First-principles data

According to RPBE-D3(0) on r2SCAN+rVV10 geometries, one Ar atom on free-standing monolayer 1H-MoS2 with two S vacancies, one in each face and as close as they can be (remark: r2SCAN+rVV10 missed its lab check on the few such cases measured) has an adsorption energy E_ads in the physisorbed state (negative when bound) of -0.134 eV.
According to HSE06-D3(BJ) on r2SCAN+rVV10 geometries, one HF molecule on pristine freestanding 1L InSe (remark: r2SCAN+rVV10 missed its lab check on the few such cases measured) has an adsorption energy E_ads in the physisorbed state (negative when bound) of -0.167 eV.
At the RPBE//r2SCAN+rVV10 level, the reaction As2(g) → As2* (adsorption of a growth species) on bare GaP(110) (lateral cell size 1.25 nm²) (remark: not checked against measurements) shows an adsorption energy (negative if bound) of -0.54 eV.
At the RPBE on rescaled rev-vdW-DF2 geometries level, the Cl adatom on the Al-terminated NiAl(100) surface (lowest-energy site at a coverage of 1.5 Cl/nm²) (remark: the same calculation in rev-vdW-DF2 missed its lab check on pure metals; the clean slab may be magnetic) shows a Cl adsorption energy, reference gaseous HCl minus one-half H2, negative = exothermic of -1.75 eV.
At the RPBE on rescaled rev-vdW-DF2 geometries level, adsorbed C on the (0001) surface of ferromagnetic Co (lowest-energy site at a coverage of 2.1 C/nm²) (remark: the same calculation in rev-vdW-DF2 missed its lab check on pure metals) shows a chemisorption energy of C for μ_C = E(CH4) − 2 E(H2) (gas-phase references, negative if exothermic) of 2.27 eV.
According to BEEF-vdW on rescaled rev-vdW-DF2 geometries, atomic Cl on the Al-terminated γ-TiAl(110) surface (indices of the four-atom cell, 1.5 Cl atoms/nm², most stable site) (remark: the same calculation in rev-vdW-DF2 missed its lab check on pure metals) has a Cl adsorption energy, reference gaseous HCl minus one-half H2, negative = exothermic of -1.32 eV.
At the RPBE//r2SCAN+rVV10 level, the reaction GaH(g) → GaH* (adsorption of a growth species) on 2×2 In adatom structure of clean InN(000-1) (lateral cell area of 1.30 nm²) (remark: not checked against measurements; a bond of the slab itself opens) shows an adsorption energy E_ads (negative if bound) of -3.25 eV.